| compound | space group | system | functional | remark | result |
|---|---|---|---|---|---|
| ordered CdS$_{0.8}$Te$_{0.2}$(100) surface | #119 | 8.5 Å thick | TM | doubtful: it includes the strain energy of another functional's geometry | surface energy 0.39 J/m2 |
| BiK$_3$As$_6$Se$_{12}$ | #147 | neutral Se-site vacancy (4-fold site), 44-atom supercell, referenced to the pure elements | r²SCAN | - | formation energy 1.27 eV |